First-principles data

r2SCAN ΔSCF on HSE06 geometries predicts that a Si atom (bonded to 3 Si at 2.34 to 2.37 Å; 0.0 Å from the defect's centre; 0.4 Å into the Si from the interface) at a Si dangling bond (backed by three Si, a centre of the Pb family) (charge -1; 0.4 Å into the Si from the interface) in a stack of nitrogen-containing SiO₂ on the (110) surface of silicon (remark: atoms' shifts narrowly missed their lab check; one small model of the interface; the frozen core made Si's shifts 12% too large in test molecules) has a Si 2p BE shift vs. the same atom without the defect of -1.52 eV.